Formula  Space group  Functional  Remark  Mixing enthalpy with respect to Cm In₅As₂Sb₃ and Cm Al₅As₂Sb₃ [meV atom⁻¹]
In₂Al₃As₂Sb₃  Cm  vdW-DF2  doubtful: it includes the strain energy of another functional's geometry  6.577